{"compound": "H-covered Si(001)-2×1", "system": "reaction GeCl2(g) + H* → GeHCl2* (insertion in a surface bond) at a surface Si atom, 2.36 nm² cell", "method": "RPBE//r²SCAN+rVV10", "remark": "not checked against measurements", "E_ads before reaction (negative = bound) [eV]": 0.32, "relative energy of the product (non-interacting reactants taken as zero) [eV]": -0.15}
{"compound": "SiO2(101) surface (α-cristobalite) bearing 4.9 OH/nm² as single silanols", "system": "reaction O-SiH2(NEt2)* + N2O → O-SiH(NEt2)(OH)* + N2 (oxidant's insertion; following O-H* + SiH2(NEt2)2 → O-SiH2(NEt2)* + HNEt2; the grafted Si is bonded to one O of the surface), in-plane supercell area 1.63 nm²", "method": "r²SCAN+rVV10", "remark": "not checked against measurements", "reactant adsorption energy (negative if bound) [eV]": -0.26, "reaction energy ΔE, separated reactants → separated products [eV]": -4.01, "reaction energy ΔE, separated reactants → separated products, at the most favorable site found [eV]": -4.25, "E(adsorbed products) − E(separated reactants), before desorption [eV]": -4.20, "energy needed to release the adsorbed product into the gas phase [eV]": 0.19}
{"compound": "clean Si(001) 2×1", "system": "reaction AsH3(g) → AsH2* + H* (dissociative adsorption; AsH2 goes to the Si atom and H to the Ge atom) at the two atoms of one dimer (bare Si and bare Ge), in-plane supercell area 2.36 nm²", "method": "r²SCAN+rVV10", "remark": "not checked against measurements", "reactant adsorption energy (negative if bound) [eV]": -1.08, "energy change on going from the separated reactants to the product [eV]": -2.09}